First-principles data

Q³ α-cristobalite SiO2(101) surface (4.9 SiOH nm⁻²), band of the Mo-O stretch of O bonded to Mo and Si (mixed with the Si-O stretch of O bonded to Mo and Si; one mode per cell) at the reacting site before the step O-MoCl4* + AlEt3 → O-MoEtCl3* + AlEt2Cl (earlier: MoCl5 binds at O-H and loses Cl as HCl), 1.6 nm² cell by rev-vdW-DF2 -> average bond length for the stretching mode 1.803 Å